gaseous MeCp, name: methylcyclopentadienyl radical | ωB97M-V//ωB97X-D3(BJ) (remark: spin-contaminated) | H(1s) character of the hole left by vertical ionisation 5 %